First-principles data

formula & method & remark & dissociation energy at 0 K [eV] \\
\hline
gas-phase dissociation As(OMe)3⁻ → As(OMe)2 + OCH3⁻ & ωB97M-V//ωB97X-D3(BJ) & not checked against measurements; the ion is at best metastable & 1.51 \\
gas-phase dissociation GaMeBr⁺ → GaBr⁺ + CH3 & ωB97M-V//ωB97X-D3(BJ) & not checked against measurements & 3.58 \\
gas-phase dissociation Ir(MeCp)(C2H4)2⁺ → Ir(MeCp)(C2H4)⁺ + C2H4 & ωB97M-V//ωB97X-D3(BJ) & not checked against measurements & 1.90 \\
SiF3⁻ + I dissociation channel of isolated SiF3I⁻ & ωB97M-V//ωB97X-D3(BJ) & not checked against measurements & 1.57 \\
gas-phase dissociation IrCp(PH3)⁻ → IrCp⁻ + PH3 & ωB97M-V//ωB97X-D3(BJ) & not checked against measurements & 2.07 \\
loss of H⁺ from gas-phase NH2Br⁺ leaving neutral NHBr & ωB97M-V//ωB97X-D3(BJ) & not checked against measurements & 8.10 \\
gas-phase dissociation ZrCpCl⁺ → ZrCl⁺ + Cp & ωB97M-V//ωB97X-D3(BJ) & not checked against measurements & 5.29 \\
Cl⁻ + ICl dissociation channel of isolated ICl2⁻ & ωB97M-V//ωB97X-D3(BJ) & not checked against measurements & 1.72 \\
gas-phase dissociation GeCl2(NMe2)⁺ → GeCl2⁺ + NMe2 & ωB97M-V//ωB97X-D3(BJ) & not checked against measurements & 3.91 \\
the gas-phase dissociation TaCl3(NH2)⁻ → TaCl3⁻ + NH2 & ωB97M-V//ωB97X-D3(BJ) & not checked against measurements; spin-contaminated; a ground state's spin is unsure & 4.18 \\
the gas-phase dissociation Ti(SH)4⁺ → Ti(SH)3⁺ + SH & ωB97M-V//ωB97X-D3(BJ) & not checked against measurements & 1.72 \\
gas-phase dissociation TiCp2Cl2⁻ → TiCp2Cl⁻ + Cl & ωB97M-V//ωB97X-D3(BJ) & not checked against measurements & 4.20 \\
the gas-phase dissociation SbHMe⁺ → SbH + CH3⁺ & ωB97M-V//ωB97X-D3(BJ) & not checked against measurements & 3.97 \\
gas-phase reaction P(OH)⁻ → P⁻ + OH & ωB97M-V//ωB97X-D3(BJ) & not checked against measurements & 3.66 \\
gas-phase dissociation Si(iPr)Cl3⁻ → Si(iPr)Cl2 + Cl⁻ & ωB97M-V//ωB97X-D3(BJ) & not checked against measurements & 1.55 \\
dissociation of CrO⁻ into Cr⁻ and O in the gas phase & ωB97M-V//ωB97X-D3(BJ) & not checked against measurements; a ground state's spin is unsure & 4.82 \\
gas-phase dissociation ReO2Me⁺ → ReO2⁺ + CH3 & ωB97M-V//ωB97X-D3(BJ) & not checked against measurements; a ground state's spin is unsure & 3.74 \\
Cl⁻ + ZrCl3(CO) dissociation channel of isolated ZrCl4(CO)⁻ & ωB97M-V//ωB97X-D3(BJ) & not checked against measurements & 2.96 \\
gas-phase dissociation MoCpF2⁺ → MoF2 + Cp⁺ & ωB97M-V//ωB97X-D3(BJ) & not checked against measurements; a ground state's spin is unsure & 4.80 \\
MoCl3⁻ + I dissociation channel of isolated MoCl3I⁻ & ωB97M-V//ωB97X-D3(BJ) & not checked against measurements & 2.42 \\
gas-phase dissociation TiCp(OMe)3⁺ → Ti(OMe)3 + Cp⁺ & ωB97M-V//ωB97X-D3(BJ) & not checked against measurements & 3.20 \\
the gas-phase dissociation SiF3(OiPr)⁺ → SiF2(OiPr) + F⁺ & ωB97M-V//ωB97X-D3(BJ) & not checked against measurements & 14.09 \\
TaCl2(OH)⁻ + Cl dissociation channel of isolated TaCl3(OH)⁻ & ωB97M-V//ωB97X-D3(BJ) & not checked against measurements; spin-contaminated & 4.99 \\
HfS⁻ + S dissociation channel of isolated HfS2⁻ & ωB97M-V//ωB97X-D3(BJ) & not checked against measurements & 5.83 \\